Crystal & Space group & Case & expt. & Theory & Remark & Result \\
\hline
rhombohedral Ga$_{2}$Al$_{2}$BAs$_{5}$ & R3m & -3.6% uniaxial strain along [0001], other dimensions held & - & HSE & - & average nearest-neighbor distance 2.311 Å; shortest bond length from As to its first coordination sphere 2.031 Å; maximum distance from As to its first-shell neighbors 2.404 Å \\
monoclinic InHCl$_{2}$ & P2$_{1}$/m & - & - & DD-RSH-CAM & - & theoretical energy gap 4.03 eV \\
trigonal ZrSn$_{4}$S$_{4}$Se$_{6}$ & P3m1 & - & - & PET-OMat-S+D3(BJ) (machine-learned potential) & - & minimum optical phonon frequency ω$_{min}$ at the Γ point (imaginary modes negative) 13.42 cm⁻¹ \\
orthorhombic In$_{2}$Ga$_{2}$AlSb$_{5}$ & C222 & - & - & PET-OMat-S+D3(BJ) (machine-learned potential) & - & polycrystalline longitudinal elastic wave velocity v$_{l}$ 3.798 km/s; transverse acoustic velocity v$_{T}$ in polycrystalline form 2.071 km/s; θ$_{D}$^el 218.3 K \\
cubic Sc$_{2}$Hg$_{3}$Sb$_{4}$ & P$\bar{4}$3m & +3.6% uniaxial strain along [110] & - & r²SCAN & - & volume 32.2 Å³ per atom \\
orthorhombic AgZn$_{5}$ & Cmmm & - & - & GGA-PBEsol & - & electronic density of states near the Fermi level (within about 0.2 eV) 0.286 states/eV per atom \\
cubic Cd$_{6}$SnSiNF & F$\bar{4}$3m & on the lattice of Ca6SnSiNF & - & GGA-PBEsol & doubtful & electronic density of states near the Fermi level (within about 0.2 eV) 0.384 states/eV per atom \\
trigonal Be$_{4}$Zn$_{2}$Se$_{5}$Te & P3m1 & -0.5% biaxial strain in the (0001) plane & - & evGW0@r2SCAN & - & theoretical min. direct gap 3.422 eV \\
tetragonal Mn$_{2}$CuCoSe$_{4}$ & P$\bar{4}$2m & - & - & optB88-vdW & doubtful: it includes the strain energy of another functional's geometry & ΔE$_{f}$ -0.29 eV atom⁻¹ \\
hexagonal barium nickel trioxide & P6$_{3}$mc & +1.5% biaxial strain in the (0001) plane & - & DSH & - & theoretical min. direct gap 4.072 eV \\
tetragonal KGaSnS$_{4}$ & I$\bar{4}$ & - & - & vdW-DF-cx & doubtful: it includes the strain energy of another functional's geometry & ΔE$_{f}$ -0.82 eV atom⁻¹ \\
orthorhombic dicalcium stannate & Pbam & +1% biaxial strain in the (100) plane & - & HSE & - & maximum distance from Sn to its first-shell neighbors 2.149 Å; ε$_{⊥}$ (normal to the (100) plane) -0.566 % \\
tetragonal Rb$_{2}$TaSBr$_{5}$ & I4mm & - & - & r²SCAN & - & ΔE$_{f}$ -1.63 eV atom⁻¹ \\
rhombohedral Ta$_{3}$Mo$_{4}$ & R3m & - & - & SevenNet-0 (machine-learned potential) & - & ΔE$_{f}$ -0.23 eV atom⁻¹ \\
stannite Cu$_{2}$ZnSiTe$_{4}$ & - & +0.8% biaxial strain in the (001) plane & unstrained Cu2ZnSiTe4 (stannite, I-42m): band gap = 1.47 eV (300 K, direct) & GLLB-SC & - & theoretical energy gap 0.91 eV \\
trigonal Zr$_{2}$Nb$_{3}$CrN$_{6}$ & P3m1 & spins alternating (0001) planes & - & GGA-PBEsol & - & electronic density of states near the Fermi level (within about 0.4 eV) 0.414 states/eV per atom; largest atomic spin magnetic moment 1.879 μ_B; E − E(FM start) 0.14 meV per Cr atom \\